YZrCu2 intermetallic (Amm2, no. 38)
functional: HISS
density of states within about 0.2 eV of the Fermi level: 0.739 states/eV per atom
mean Fermi velocity: 2.518 10⁵ m/s

BaSnSSe (Pmm2, no. 25)
functional: B3LYP
calculated smallest direct gap: 1.343 eV

SrVO2 (strontium vanadium oxide) (C2/m, no. 12)
functional: DFT-PBEsol
energy of formation: -2.2 eV per atom

CdZn4S3Te2 (R3m, no. 160)
functional: PBEsol+U
mean electron mass: 0.12 electron masses